Simulation summary

HSE run on O vacancy with 2 of its neighboring O swapped for 2 N, near the a-Al2O3/a-InGaZnO4 interface, z = 2.4 Å into amorphous InGaZnO4, with z = 0 at interface 1 (remark: one site in one model; shallow levels aren't counted; involves a charge at which two N have bonded as N2 or its anion; a nearby site is lower; a lower state of another sort isn't counted; the defect moves or rebonds away from this site; includes a wider rearrangement of the stack) finished: stable charge state q at E_F = E_V (amorphous InGaZnO4) = 6 e